Calculated properties

amorphous InGaZnO4, O atom (neighbours Ga at 1.94 Å (which has 4 O), In at 2.25 Å (4 O), In at 2.27 Å (4 O), In at 2.27 Å (6 O); 2.82 Å from the defect) at an O vacancy (charge +1; the missing O was bonded to 2 In and 1 Zn; nearest metals In at 1.9 Å, In at 2.2 Å, Zn at 2.5 Å, Ga at 3.4 Å and Ga at 3.6 Å)
functional: r²SCAN
remark: a learned potential made the glass; this form is never the stable one in HSE06
net s spin on the atom (in its PAW sphere): 0.014 electrons
net p spin on the atom (in its PAW sphere): 0.121 electrons